First-principles data

a single Re atom adsorbed on bare Ge(100) in the p(2×2) asymmetric-dimer reconstruction (including reactive configurations with the surface) was studied in HSE06+D3(BJ)//r2SCAN+rVV10 (remark: the same calculation in r2SCAN+rVV10 missed its lab check; an atom lies within the surface; it reacts with the surface, and a lower structure may well be missing), where its binding energy against the free atom (positive if bound) equals 5.72 eV.
a single Re adatom on a free monolayer of MoS2, with one top S in 16 missing (unreacted with the surface) was studied in HSE06+D3(BJ)//r2SCAN+rVV10 (remark: the same calculation in r2SCAN+rVV10 missed its lab check), where its binding energy against the free atom (positive if bound) equals 5.00 eV.